DFT results

Within DFT-r2SCAN, NbBaO2N in #99 (at 600 K) is found to have a lattice thermal conductivity of 5.1 W m⁻¹ K⁻¹, a lattice contribution to thermal conductivity in the isotopically pure limit of 5.1 W m⁻¹ K⁻¹, a lattice thermal conductivity κ_L for 100 nm grains of 4.0 W m⁻¹ K⁻¹, a lattice component of thermal diffusivity of 1.9 mm²/s, a volumetric heat capacity at constant volume of 2.64 MJ/(m³ K) and a heat-capacity-weighted anharmonic phonon linewidth as a percentage of frequency of 4.0.

Within r2SCAN+rVV10, LaAs2 in #14 (at 300 K) is found to have a lattice thermal conductivity of 4.6 W m⁻¹ K⁻¹, a lattice contribution to thermal conductivity in the isotopically pure limit of 4.6 W m⁻¹ K⁻¹, a lattice thermal conductivity κ_L for 100 nm grains of 3.0 W m⁻¹ K⁻¹, a lattice component of thermal diffusivity of 2.9 mm²/s, a volumetric heat capacity at constant volume of 1.59 MJ/(m³ K) and a heat-capacity-weighted anharmonic phonon linewidth as a percentage of frequency of 1.0.

Within DFT-r2SCAN, Bi6TiO16P2 in #5 (remark: signs depend on the cell's orientation) is found to have a d34 of -30.5 pC/N and a d36 of -19.9 pC/N.

CaZn2 in P63/mmc was studied in DFT-r2SCAN, where its upper limit of the phonon spectrum equals 213 1/cm, its average phonon frequency equals 130 1/cm, its Debye temperature θ_D from the average phonon frequency equals 250 K, its largest frequency gap in the phonon band structure equals 0 1/cm, its ZPE equals 24.3 meV/atom and its c_v at 298 K equals 0.422 kJ/(kg K).

Conduction electrons in LiBrO4·3H2O in #186 was studied in HSE06 + spin-orbit coupling, where its thermopower S with 1e+18 carriers/cm³ at 600 K equals -561 uV/K, its thermopower S with 1e+19 carriers/cm³ at 600 K equals -364 uV/K, its thermopower S with 1e+20 carriers/cm³ at 600 K equals -178 uV/K and its thermopower S with 1e+21 carriers/cm³ at 600 K equals -49 uV/K.

FeSeS in P21/c (at 600 K) was studied in DFT-r2SCAN, where its size of cubic forces relative to harmonic forces in per cent for classical thermal motion equals 15, its percent of heat-carrying phonon scattering due to four-phonon processes equals 6 and its tunnelling contribution as a percentage of thermal conductivity equals 2.

Within r2SCAN+U, CaFe4O6 in Cmcm is found to have a phonon free energy F_ph(50 K) of 59 meV/atom, a phonon free energy F_ph(100 K) of 57 meV/atom, a phonon free energy F_ph(200 K) of 49 meV/atom, a phonon free energy F_ph(298 K) of 32 meV/atom, a phonon free energy F_ph(600 K) of -56 meV/atom and a phonon free energy F_ph(1000 K) of -230 meV/atom.

P-type conduction in Zn2Cu3Ca4P5 in #194 was studied in HSE06 + spin-orbit coupling, where its thermopower S with 1e+18 carriers/cm³ at 900 K equals 211 uV/K, its thermopower S with 1e+19 carriers/cm³ at 900 K equals 300 uV/K and its thermopower S with 1e+20 carriers/cm³ at 900 K equals 147 uV/K.